DFT results

LiN [Immm] by r²SCAN → wavelength (dip in reflectance) 480 nm, reflectance (dip in reflectance) 52 %
Rh2BaAsP [I4mm] by r²SCAN → wavelength (dip in reflectance) 480 nm, reflectance (dip in reflectance) 35 %
ZnCu2PdSc4 [R-3m] by r²SCAN → wavelength (dip in reflectance) 430 nm, reflectance (dip in reflectance) 32 %
SnZr2Hf [P4/mmm] by r²SCAN → wavelength (dip in reflectance) 580 nm, reflectance (dip in reflectance) 45 %
Pd4CaBa2Ge3 [P-4m2] by r²SCAN → wavelength (dip in reflectance) 520 nm, reflectance (dip in reflectance) 33 %
ZnRhSc [P-62m] by r²SCAN → wavelength (dip in reflectance) 580 nm, reflectance (dip in reflectance) 44 %
SrMg2Zn2In2 [R-3m] by r²SCAN → wavelength (dip in reflectance) 710 nm, reflectance (dip in reflectance) 55 %
La2Pd3CuGa4 [P-4m2] by r²SCAN → wavelength (dip in reflectance) 400 nm, reflectance (dip in reflectance) 35 %
Ga6NiBa [P4/mmm] by r²SCAN → wavelength (dip in reflectance) 520 nm, reflectance (dip in reflectance) 49 %
Al4Ag2Sc3 [C2/m] by r²SCAN → wavelength (dip in reflectance) 440 nm, reflectance (dip in reflectance) 38 %
LaCuAs2 [I4/mmm] by r²SCAN → wavelength (dip in reflectance) 480 nm, reflectance (dip in reflectance) 41 %
HfRh3B [Pm-3m] by r²SCAN → wavelength (dip in reflectance) 600 nm, reflectance (dip in reflectance) 42 %
ZnRhNb [Imm2] by r²SCAN → wavelength (dip in reflectance) 520 nm, reflectance (dip in reflectance) 48 %
PrPdP [P63/mmc] by r²SCAN → wavelength (dip in reflectance) 440 nm, reflectance (dip in reflectance) 33 %
NiMgP [P4/nmm] by r²SCAN → wavelength (dip in reflectance) 670 nm, reflectance (dip in reflectance) 21 %
Zr2NiPdCu2Ga2 [P-4m2] by r²SCAN → wavelength (dip in reflectance) 550 nm, reflectance (dip in reflectance) 42 %
Ga3Ru4Ge [Pmmm] by r²SCAN → wavelength (dip in reflectance) 660 nm, reflectance (dip in reflectance) 26 %
Cu2PdMg8 [C2/m] by r²SCAN → wavelength (dip in reflectance) 740 nm, reflectance (dip in reflectance) 73 %
Rh6Zr2C [Fm-3m] by r²SCAN → wavelength (dip in reflectance) 550 nm, reflectance (dip in reflectance) 49 %
Al3Ga2Ba3 [P6_3/mmc] by r²SCAN → wavelength (dip in reflectance) 480 nm, reflectance (dip in reflectance) 49 %
Zn5Ni3 [I4/mmm] by r²SCAN → wavelength (dip in reflectance) 500 nm, reflectance (dip in reflectance) 40 %
MoPdPt [Pnma] by r²SCAN → wavelength (dip in reflectance) 710 nm, reflectance (dip in reflectance) 60 %
BaPt2P2 [P4/nmm] by r²SCAN → wavelength (dip in reflectance) 600 nm, reflectance (dip in reflectance) 43 %
Sn2Ir2La [I4/mmm] by r²SCAN → wavelength (dip in reflectance) 700 nm, reflectance (dip in reflectance) 40 %
In3Pt2MgSr2 [Cm] by r²SCAN → wavelength (dip in reflectance) 600 nm, reflectance (dip in reflectance) 46 %
C8H4CuN4NiS4 [P4_2/mmc] by r²SCAN+rVV10 → wavelength (dip in reflectance) 590 nm, reflectance (dip in reflectance) 8 %
MnAgSe2 [P-3m1] by r²SCAN → wavelength (dip in reflectance) 620 nm, reflectance (dip in reflectance) 21 %
Cu4RuZr5 [P4/mmm] by r²SCAN → wavelength (dip in reflectance) 390 nm, reflectance (dip in reflectance) 39 %
Sr2Cu3SnGe4 [P-4m2] by r²SCAN → wavelength (dip in reflectance) 540 nm, reflectance (dip in reflectance) 49 %
NbTa2ScC4 [P2/m] by r²SCAN → wavelength (dip in reflectance) 610 nm, reflectance (dip in reflectance) 31 %
In2GeTe4 [I-42m] by r²SCAN+rVV10 → wavelength (dip in reflectance) 740 nm, reflectance (dip in reflectance) 33 %
Nb4BaO5F [P4/mmm] by r²SCAN → wavelength (dip in reflectance) 480 nm, reflectance (dip in reflectance) 28 %